Calculated properties

* Heusler LaCu2In, Pt substitutional on Cu, 1 out of 16: DFT-PBE (remark: doubtful: it includes the strain energy of another functional's geometry) substitution energy -0.81 eV
* Cd3ZnSe4 (P-43m), S substituting for Se, 1 in 16: HSE06@PBE computed widest gap near the Fermi level 1.588 eV, computed gap between filled and empty levels 1.588 eV
* W2V2S5Te3 (Cm): PBE+D3(BJ) (remark: doubtful) density of states within about 0.4 eV of the Fermi level 0.473 states/eV per atom
* Ga2AlAsSb2 (Imm2), (100) surface, 6.4 Å film: HSE06@PBE ionization energy 5.01 eV
* cubic InN, (110) slab, slab thickness = 10.6 Å: WC (remark: doubtful: it includes the strain energy of another functional's geometry) surface energy 1.44 J/m2
* WC-type NbN (P-6m2), neutral B interstitial, 36-atom cell: rev-vdW-DF2 (remark: doubtful) density of states within about 0.4 eV of the Fermi level 0.193 states/eV per atom
* PbBiFeTiO6 (Imm2): mBJ net moment 0.50 μB/atom
* TiSnSi2O8 (P3): MACE-MPA-0 (machine-learned potential) (remark: doubtful: the cell and its end members may not have kept one structure) energy of mixing from TiSiO4 and SnSiO4 in the P321 structure 6.305 meV/atom
* SnCuO2 (Cm), two-dimensional crystal, 1 layer thick: rVV10 density of states at the Fermi level 0.273 states/eV per atom
* γ-Y2Si2O7 (P21/c), (010) slab, slab thickness = 10.8 Å: DFT-PBEsol ionization energy 6.53 eV
* Zr2CSn MAX phase, (11-20) slab, slab thickness = 5.0 Å: DFT-r2SCAN (remark: doubtful: it includes the strain energy of another functional's geometry) surface energy 1.98 J/m2
* alpha-Ga2O3 (R-3c), (0001) surface, 6.7 Å film: DFT (LDA) electron affinity 4.40 eV; vs observed: Ga2O3 (C2/m): electron affinity = 4 eV (approximate)
* GeSiCSn (P3m1), neutral missing Si atom (next to 1 C), 32-atom host supercell: r2SCAN+D3(BJ) (remark: doubtful) net spin moment of the cell 0.428 μB, largest spin moment on one atom 0.383 μB
* cubic Ag2O (Pn-3m): DFT-HSE06 computed band gap 1.18 eV; vs observed: band gap = 1.4 eV (direct, approximate)
* hexagonal diamond Si, (11-20) slab, 5.7-Å-thick slab passivated with hydrogen: DFT-PBE electron affinity 3.04 eV
* monoclinic CsH2PO4 (P21/m), neutral native O interstitial, 32-atom host supercell: DFT (LDA) (remark: doubtful: the cell's symmetry or starting geometry may have kept it from a lower structure) largest spin moment on one atom 1.616 μB
* Pb4SSe3 (P4/mmm), (110) slab, slab thickness = 6.0 Å: DFT-HSE06 ionization energy 4.67 eV
* WTe2, Se substitutional on Te in a sheet, 1 out of 24: DFT-HSE06 electron affinity 3.28 eV
* Ti, (10-10) film, about 14 Å thick, with Nb for the outermost Ti: DFT-PBE density of states within about 0.2 eV of the Fermi level 1.244 states/eV per atom, spin polarisation near the Fermi level 5.97 %, largest spin moment on one atom 0.111 μB
* ZnSiN2 (P3m1), Cu substitutional on Zn, 1 out of 9: DFT-PBE (remark: doubtful) net spin moment of the cell 0.997 μB
* HgZn3S4 (P3m1), (11-20) slab, slab thickness = 7.7 Å: PBE+D3(BJ) ionization energy 5.95 eV
* NbWS2Se2 (P-6m2), P substitutional on S, 25% P-doped: GFN1-xTB (tight binding) density of states within about 0.4 eV of the Fermi level 0.478 states/eV per atom
* SnBiSbTe4 (R-3m), two-dimensional crystal, 2-layer: rVV10 cleavage energy 0.42 J/m2
* AuCuSn2 (P-3m1), (11-20) slab, slab thickness = 6.5 Å: DFT-PBE mean distance to the nearest neighbour 2.692 Å, distance between the film's outermost nuclei 4.304 Å, shortest distance between two atoms 2.648 Å
* In5GaSe6 (Cm), two-dimensional crystal, 1 layer thick: PBE+D3 (remark: doubtful) electron affinity 4.26 eV
* Bi2O2Te (I4/mmm), (100) slab, slab thickness = 3.9 Å: DFT-PBE (remark: doubtful: it includes the strain energy of another functional's geometry) surface energy 0.51 J/m2
* Na2TaNbO6 (P4/m): DFT-PBE shear modulus (Hill average) 107.2 GPa, Young's modulus (Hill average) 254.1 GPa
* SnGe4Se2Te3 (Cm): PET-OMat-S (machine-learned potential) shear modulus (Hill average) 17.77 GPa, Young's modulus (Hill average) 44.55 GPa, Poisson's ratio (Hill average) 0.253, longitudinal speed of sound in a polycrystal 3.074 km/s, transverse speed of sound in a polycrystal 1.767 km/s, elastic Debye temperature 193.1 K
* half-Heusler YNiBi (F-43m): DFT-PBEsol energy of formation -0.73 eV/atom
* GaAl5P3As3 (P3m1), neutral missing Al atom (site 2 of 5), 48-atom cell, μ_i = μ_i(pure element): SevenNet-0+D3(BJ) (machine-learned potential) defect formation energy 3.13 eV
* CaMg2Sb2 (P-3m1), (0001) surface, 14.9 Å film: DFT-PBEsol mean distance to the nearest neighbour 2.882 Å, distance between the film's outermost nuclei 12.50 Å, shortest distance between two atoms 2.751 Å
* In3Al2As5 (Imm2): DFT-PBEsol energy of formation -0.29 eV/atom